First-principles data

formula; theory; remark; static permittivity of the film along the normal
P21 HfZrO4(102) on Fm-3m Ag(111); r2SCAN+rVV10; this method missed its lab check; 21.2
rhombohedral YOF(0001) deposited on α-Ta(100); r2SCAN+rVV10; this method missed its lab check; 11.3